Calculated properties

- Bi$_2$FO$_4$Y (P4/mmm): r²SCAN (remark: has imaginary modes) softest phonon mode frequency (negative if unstable) -84 cm⁻¹, maximum phonon frequency 617 cm⁻¹, frequency of the highest longitudinal optical (LO) mode at the Γ point 581 cm⁻¹
- Al$_2$CoLa$_3$O$_9$ (P$\bar{3}$m1): r²SCAN+U (remark: has imaginary modes) softest phonon mode frequency (negative if unstable) -119 cm⁻¹, maximum phonon frequency 797 cm⁻¹, frequency of the highest longitudinal optical (LO) mode at the Γ point 795 cm⁻¹
- CaNiO$_4$Pd (Imma): r²SCAN+U (remark: has imaginary modes) softest phonon mode frequency (negative if unstable) -56 cm⁻¹, maximum phonon frequency 676 cm⁻¹, frequency of the highest longitudinal optical (LO) mode at the Γ point 676 cm⁻¹
- SrIn2F6 (C2/c): r²SCAN (remark: has imaginary modes) softest phonon mode frequency (negative if unstable) -17 cm⁻¹, maximum phonon frequency 502 cm⁻¹, frequency of the highest longitudinal optical (LO) mode at the Γ point 502 cm⁻¹
- alpha-Sn2P2O7 (P21/c): r²SCAN (remark: has imaginary modes) softest phonon mode frequency (negative if unstable) -88 cm⁻¹, maximum phonon frequency 1206 cm⁻¹, frequency of the highest longitudinal optical (LO) mode at the Γ point 1206 cm⁻¹
- F$_2$Ge$_2$MnTe$_2$ (P$\bar{4}$m2): r²SCAN (remark: has imaginary modes) softest phonon mode frequency (negative if unstable) -164 cm⁻¹, maximum phonon frequency 347 cm⁻¹, frequency of the highest longitudinal optical (LO) mode at the Γ point 329 cm⁻¹
- ClCuHgS (Pmma): r²SCAN+rVV10 (remark: has imaginary modes) softest phonon mode frequency (negative if unstable) -25 cm⁻¹, maximum phonon frequency 361 cm⁻¹, frequency of the highest longitudinal optical (LO) mode at the Γ point 361 cm⁻¹
- GeWF6 (R-3): r²SCAN+U (remark: has imaginary modes) softest phonon mode frequency (negative if unstable) -302 cm⁻¹, maximum phonon frequency 607 cm⁻¹
- Cs3Ag(PO4)2 (C2/m): r²SCAN (remark: has imaginary modes) softest phonon mode frequency (negative if unstable) -54 cm⁻¹, maximum phonon frequency 1173 cm⁻¹, frequency of the highest longitudinal optical (LO) mode at the Γ point 1171 cm⁻¹
- BaFe$_2$HoO$_5$ (Pmma): r²SCAN+U (remark: has imaginary modes) softest phonon mode frequency (negative if unstable) -80 cm⁻¹, maximum phonon frequency 686 cm⁻¹, frequency of the highest longitudinal optical (LO) mode at the Γ point 665 cm⁻¹
- F$_{10}$HPPb$_2$ (P$\bar{1}$): r²SCAN+rVV10 (remark: has imaginary modes) softest phonon mode frequency (negative if unstable) -23 cm⁻¹, maximum phonon frequency 1622 cm⁻¹, frequency of the highest longitudinal optical (LO) mode at the Γ point 1622 cm⁻¹
- OSiSr$_3$ (Imma): r²SCAN+rVV10 (remark: has imaginary modes) softest phonon mode frequency (negative if unstable) -25 cm⁻¹, maximum phonon frequency 382 cm⁻¹, frequency of the highest longitudinal optical (LO) mode at the Γ point 363 cm⁻¹
- Ag$_3$F$_7$Mg$_2$ (I4/mmm): r²SCAN (remark: has imaginary modes) softest phonon mode frequency (negative if unstable) -108 cm⁻¹, maximum phonon frequency 600 cm⁻¹, frequency of the highest longitudinal optical (LO) mode at the Γ point 600 cm⁻¹
- Ag$_3$SbSe$_4$ (I$\bar{4}$2m): r²SCAN+rVV10 (remark: has imaginary modes) softest phonon mode frequency (negative if unstable) -17 cm⁻¹
- BaCaSn (P6$_3$mc): r²SCAN (remark: has imaginary modes) softest phonon mode frequency (negative if unstable) -41 cm⁻¹
- O$_{12}$P$_2$SeZr$_2$ (Cc): r²SCAN (remark: has imaginary modes) softest phonon mode frequency (negative if unstable) -23 cm⁻¹, maximum phonon frequency 1202 cm⁻¹, frequency of the highest longitudinal optical (LO) mode at the Γ point 1202 cm⁻¹